{"compound": "amorphous Si3N4 with 4.3 NH2 and 4.3 NH per 100 Å² of surface", "system": "reaction [CH2O3S]H* + RuO4 → [CH2O3S]ORuO2(OH)* at a full inhibitor layer of methanesulfonic acid (bound by MeSO3H + NH2* → CH3SO3* + NH3; 3.4 per nm²), surface cell area 1.16 nm², p = 10 Pa", "method": "transition-state theory on HSE06-D3(BJ)//r2SCAN+rVV10", "remark": "not checked against measurements; an unconfirmed saddle; its edge-sharing tetrahedra may be unusually reactive; one patch of a glass that a learned potential made; the slab has a lower form; with estimated vibrations", "Arrhenius parameter Ea for the rate constant from the adsorbed state at 250 °C [eV]": 1.64, "log k (base 10, k in s⁻¹) for the surface reaction from the adsorbed state at 250 °C": -4.4, "lg(k_rev/s⁻¹), T = 250 °C": -13.1, "log10 of the reaction probability at 250 °C": -15.1}
{"compound": "methylated amorphous SiO2 (a model of SiOCH), with 2.8 Si-CH3 and 1.4 OH per nm²", "system": "reaction OH* + phenol → OPh* + H2O, 1.45 nm² cell, gas at 10 Pa", "method": "transition-state theory on ωB97M-V//r2SCAN+rVV10", "remark": "r2SCAN+rVV10 missed its lab check on sticking probabilities; one patch of a glass that a learned potential made; the slab may have a lower form; with estimated vibrations", "Arrhenius parameter Ea for the rate constant from the adsorbed state at 250 °C [eV]": 1.42, "log k (base 10, k in s⁻¹) for the surface reaction from the adsorbed state at 250 °C": -1.8, "lg(k_rev/s⁻¹), T = 250 °C": 0.9, "log10 of the reaction probability at 250 °C": -11.9}